First-principles data

## Ba₂NiSn₆ (#164)
DFT-r2SCAN results
C_abs/V of a small sphere in water (400–700 nm): 14 μm²/μm³
C_abs/V of a small sphere in water (700–1350 nm): 5.0 μm²/μm³